compound	space group	system	functional	remark	result
MnPdSb6	C2/m	(100) surface	r2SCAN	-	work function 4.6 eV
Ba$_{5}$Ag$_{6}$	Cmmm	-	r2SCAN	-	volume 35 Å³ per atom
Cu$_{2}$MgSiSeS$_{3}$	Pmn2$_{1}$	-	HSE06	-	calculated least direct gap 2.76 eV; calculated band gap with spin-orbit coupling 2.72 eV; density 3.73 g/cm³; energy above competing phases 4 meV/atom
Sc4AsS2	Cmcm	-	r2SCAN, for the best-conducting or the mean polarisation	above a zero of ε1 at 0.25 eV that is too damped to count	energy of the lowest plasmon for the best-conducting or the mean polarisation 18.30 eV